At the HSE06 with spin–orbit coupling level, the Al0.0625Ga0.9375As0.5Sb0.5/Al0.9375In0.0625As interface, strained to In0.05Ga0.95As (001) shows a CBO (Al0.9375In0.0625As relative to Al0.0625Ga0.9375As0.5Sb0.5) of -0.111 eV, a VBO (Al0.0625Ga0.9375As0.5Sb0.5 relative to Al0.9375In0.0625As) of 1.14 eV, a computed Eg(Al0.0625Ga0.9375As0.5Sb0.5) of 0.930 eV and a computed Eg(In0.0625Al0.9375As) of 1.96 eV. At the HSE06 with spin–orbit coupling level, the AlSb0.0625P0.9375/GaP0.125As0.875 interface, strained to GaP (001) shows a CBO (GaP0.125As0.875 relative to AlSb0.0625P0.9375) of 0.651 eV, a VBO (AlSb0.0625P0.9375 relative to GaP0.125As0.875) of -0.829 eV, a computed Eg(AlP0.9375Sb0.0625) of 1.74 eV and a computed Eg(GaAs0.875P0.125) of 1.56 eV. According to HSE06 with spin–orbit coupling, the Ge0.875Si0.125/Sn0.125Si0.875 interface, strained to Si (001) has a CBO (Sn0.125Si0.875 relative to Ge0.875Si0.125) of -0.360 eV, a VBO (Ge0.875Si0.125 relative to Sn0.125Si0.875) of 0.426 eV, a computed Eg(Si0.125Ge0.875) of 0.534 eV and a computed Eg(Si0.875Sn0.125) of 0.600 eV. According to HSE06 with spin–orbit coupling, Ge0.9375Sn0.0625/Si0.53125Ge0.46875 on Si0.53125Ge0.46875(001) has a CBO (Si0.53125Ge0.46875 relative to Ge0.9375Sn0.0625) of -0.187 eV, a VBO (Ge0.9375Sn0.0625 relative to Si0.53125Ge0.46875) of 0.688 eV, a computed Eg(Ge0.9375Sn0.0625) of 0.474 eV and a computed Eg(Si0.53125Ge0.46875) of 0.975 eV. According to HSE06 with spin–orbit coupling, the Ga0.8125In0.1875As/AlP0.9375As0.0625 interface, strained to GaAs (001) has a CBO (AlP0.9375As0.0625 relative to Ga0.8125In0.1875As) of -0.120 eV, a VBO (Ga0.8125In0.1875As relative to AlP0.9375As0.0625) of 0.956 eV, a computed Eg(In0.1875Ga0.8125As) of 1.03 eV and a computed Eg(AlAs0.0625P0.9375) of 1.87 eV. According to a dielectric-dependent hybrid with spin–orbit coupling, the LaAlO3/AgTaO3 interface, strained to LSAT (001) (remark: this method failed a lab check: barrier for electrons) has a CBO (AgTaO3 relative to LaAlO3) of -1.63 eV. At the HSE06 with spin–orbit coupling level, the In0.25Ga0.75As0.3125P0.6875/In0.375Al0.5Ga0.125As0.25P0.75 interface, strained to GaAs (001) shows a CBO (In0.375Al0.5Ga0.125As0.25P0.75 relative to In0.25Ga0.75As0.3125P0.6875) of 0.0744 eV, a VBO (In0.25Ga0.75As0.3125P0.6875 relative to In0.375Al0.5Ga0.125As0.25P0.75) of 0.307 eV, a computed Eg(In0.25Ga0.75As0.3125P0.6875) of 1.71 eV and a computed Eg(In0.375Al0.5Ga0.125As0.25P0.75) of 2.09 eV. At the HSE06 with spin–orbit coupling level, the InSb0.0625As0.9375/AlSb0.5As0.5 interface, strained to InAs (001) shows a CBO (AlSb0.5As0.5 relative to InSb0.0625As0.9375) of 1.07 eV, a VBO (InSb0.0625As0.9375 relative to AlSb0.5As0.5) of 0.0754 eV, a computed Eg(InAs0.9375Sb0.0625) of 0.212 eV and a computed Eg(AlAs0.5Sb0.5) of 1.35 eV. At the a dielectric-dependent hybrid with spin–orbit coupling level, the β-In0.25Al0.75GaO3/β-Al1.25In0.5Ga0.25O3 interface, strained to β-Al1.25In0.5Ga0.25O3 (010) shows a CBO (β-Al1.25In0.5Ga0.25O3 relative to β-In0.25Al0.75GaO3) of -0.101 eV, a computed Eg(β-In0.25Al0.75GaO3) of 5.50 eV and a computed Eg(β-Al1.25In0.5Ga0.25O3) of 5.59 eV. At the HSE06 with spin–orbit coupling level, the CdTe0.875Se0.125/Cd0.3125Mg0.6875Se0.5Te0.5 interface, strained to MgTe (110) shows a CBO (Cd0.3125Mg0.6875Se0.5Te0.5 relative to CdTe0.875Se0.125) of 0.251 eV, a VBO (CdTe0.875Se0.125 relative to Cd0.3125Mg0.6875Se0.5Te0.5) of 0.451 eV, a computed Eg(CdSe0.125Te0.875) of 1.17 eV and a computed Eg(Cd0.3125Mg0.6875Se0.5Te0.5) of 1.87 eV. According to HSE06 with spin–orbit coupling, In0.5Ga0.5As0.9375Sb0.0625/Al0.5625Ga0.4375As0.5Sb0.5 on InP(001) has a CBO (Al0.5625Ga0.4375As0.5Sb0.5 relative to In0.5Ga0.5As0.9375Sb0.0625) of 1.03 eV, a VBO (In0.5Ga0.5As0.9375Sb0.0625 relative to Al0.5625Ga0.4375As0.5Sb0.5) of -0.0636 eV, a computed Eg(In0.5Ga0.5As0.9375Sb0.0625) of 0.562 eV and a computed Eg(Al0.5625Ga0.4375As0.5Sb0.5) of 1.53 eV. At the a dielectric-dependent hybrid with spin–orbit coupling level, the CaSnO3/AgNbO3 interface, strained to BaHf0.25Ti0.75O3 (001) (remark: this method failed a lab check: barrier for electrons) shows a CBO (AgNbO3 relative to CaSnO3) of -0.894 eV. At the a dielectric-dependent hybrid with spin–orbit coupling level, the PbTiO3/CaGe0.25Sn0.75O3 interface, strained to CaTiO3 (001) (remark: this method failed a lab check: barrier for electrons) shows a CBO (CaGe0.25Sn0.75O3 relative to PbTiO3) of 0.791 eV. At the HSE06 with spin–orbit coupling level, the Ga0.0625In0.9375As/Al0.5In0.5As interface, strained to In0.875Al0.125As (001) shows a CBO (Al0.5In0.5As relative to Ga0.0625In0.9375As) of 0.641 eV, a VBO (Ga0.0625In0.9375As relative to Al0.5In0.5As) of 0.176 eV, a computed Eg(In0.9375Ga0.0625As) of 0.322 eV and a computed Eg(In0.5Al0.5As) of 1.14 eV. At the HSE06 with spin–orbit coupling level, the In0.375Ga0.625As0.75P0.25/In0.375Al0.3125Ga0.3125P interface, strained to GaAs0.8125P0.1875 (001) shows a CBO (In0.375Al0.3125Ga0.3125P relative to In0.375Ga0.625As0.75P0.25) of 0.329 eV, a VBO (In0.375Ga0.625As0.75P0.25 relative to In0.375Al0.3125Ga0.3125P) of 0.721 eV, a computed Eg(In0.375Ga0.625As0.75P0.25) of 1.12 eV and a computed Eg(In0.375Al0.3125Ga0.3125P) of 2.17 eV. At the HSE06 with spin–orbit coupling level, the Al0.3125Ga0.6875As0.9375Sb0.0625/AlAs interface, strained to In0.05Ga0.95As (001) shows a CBO (AlAs relative to Al0.3125Ga0.6875As0.9375Sb0.0625) of -0.0915 eV, a VBO (Al0.3125Ga0.6875As0.9375Sb0.0625 relative to AlAs) of 0.526 eV, a computed Eg(Al0.3125Ga0.6875As0.9375Sb0.0625) of 1.55 eV and a computed Eg(AlAs) of 1.98 eV. According to HSE06 with spin–orbit coupling, the Ge0.875Si0.125/Ge0.25Si0.75 interface, strained to Si0.25Ge0.75 (001) has a CBO (Ge0.25Si0.75 relative to Ge0.875Si0.125) of -0.556 eV, a VBO (Ge0.875Si0.125 relative to Ge0.25Si0.75) of 0.404 eV, a computed Eg(Si0.125Ge0.875) of 0.856 eV and a computed Eg(Si0.75Ge0.25) of 0.704 eV. According to HSE06 with spin–orbit coupling, ZnO/Mg0.25Cd0.1875Zn0.5625O on Cd0.25Zn0.75O(10−10) has a CBO (Mg0.25Cd0.1875Zn0.5625O relative to ZnO) of 0.0386 eV, a computed Eg(ZnO) of 2.32 eV and a computed Eg(Mg0.25Cd0.1875Zn0.5625O) of 2.50 eV. According to HSE06 with spin–orbit coupling, the In0.1875Ga0.8125As0.0625Sb0.9375/In0.4375Al0.5625As0.5625Sb0.4375 interface, strained to GaSb (001) has a CBO (In0.4375Al0.5625As0.5625Sb0.4375 relative to In0.1875Ga0.8125As0.0625Sb0.9375) of 0.134 eV, a VBO (In0.1875Ga0.8125As0.0625Sb0.9375 relative to In0.4375Al0.5625As0.5625Sb0.4375) of 0.568 eV, a computed Eg(In0.1875Ga0.8125As0.0625Sb0.9375) of 0.380 eV and a computed Eg(In0.4375Al0.5625As0.5625Sb0.4375) of 1.08 eV. At the HSE06 with spin–orbit coupling level, InAs0.3125P0.6875/In0.6875Al0.3125P on In0.6875Al0.3125P(001) shows a CBO (In0.6875Al0.3125P relative to InAs0.3125P0.6875) of 0.590 eV, a VBO (InAs0.3125P0.6875 relative to In0.6875Al0.3125P) of 0.469 eV, a computed Eg(InAs0.3125P0.6875) of 1.04 eV and a computed Eg(In0.6875Al0.3125P) of 2.10 eV. According to HSE06 with spin–orbit coupling, In0.5Ga0.5As0.9375Sb0.0625/AlAs0.5625Sb0.4375 on InP(001) has a CBO (AlAs0.5625Sb0.4375 relative to In0.5Ga0.5As0.9375Sb0.0625) of 0.821 eV, a VBO (In0.5Ga0.5As0.9375Sb0.0625 relative to AlAs0.5625Sb0.4375) of 0.169 eV, a computed Eg(In0.5Ga0.5As0.9375Sb0.0625) of 0.562 eV and a computed Eg(AlAs0.5625Sb0.4375) of 1.55 eV. According to HSE06 with spin–orbit coupling, the InAs/AlSb0.8125As0.1875 interface, strained to AlSb (001) has a CBO (AlSb0.8125As0.1875 relative to InAs) of 1.27 eV, a VBO (InAs relative to AlSb0.8125As0.1875) of -0.0868 eV, a computed Eg(InAs) of 0.175 eV and a computed Eg(AlAs0.1875Sb0.8125) of 1.36 eV. According to HSE06 with spin–orbit coupling, Al0.125Ga0.875As0.375Sb0.625/Ge0.875Sn0.125 on ZnS0.375Te0.625(110) (remark: this method failed a lab check: barrier for electrons) has a CBO (Ge0.875Sn0.125 relative to Al0.125Ga0.875As0.375Sb0.625) of -0.602 eV. According to HSE06 with spin–orbit coupling, the In0.375Al0.5Ga0.125N/Al0.9375In0.0625N interface, strained to GaN (0001) has a CBO (Al0.9375In0.0625N relative to In0.375Al0.5Ga0.125N) of 1.53 eV, a computed Eg(In0.375Al0.5Ga0.125N) of 2.47 eV and a computed Eg(In0.0625Al0.9375N) of 4.72 eV.